compound, symmetry, method, remark, result
YCo3Ti2N4, "C2/m, No. 12", DFT-r2SCAN, the magnetic order is undecided, net magnetic moment μ 0.55 μB per atom
Co2Pd7Te6, "C2, No. 5", DFT-r2SCAN, -, E_form -0.27 eV atom⁻¹